First-principles data

Calculations on Be₂Pt (P4/nmm) with r2SCAN meta-GGA yield a calculated density of 11.30 g/cc, a cohesive energy of the solid of 4.95 eV per atom and a DOS(E_F) of 0.195 per eV per atom.
Calculations on potassium astatide (Pm-3m) with r2SCAN meta-GGA yield a calculated density of 4.81 g/cc and a ΔE vs. competing phases of 53 meV/atom.
Calculations on PdRa₃Se₅ (P2₁/m) with r2SCAN+rVV10 yield a calculated density of 6.56 g/cc, a ΔE vs. competing phases of 78 meV/atom and a cohesive energy of the solid of 4.09 eV per atom.
Calculations on wolframite-type W₂ScNaO₈ with r2SCAN meta-GGA yield a calculated density of 6.45 g/cc and a cohesive energy of the solid of 6.32 eV per atom. In experiments on it, the density is 6.34 g/cm³ (single crystal).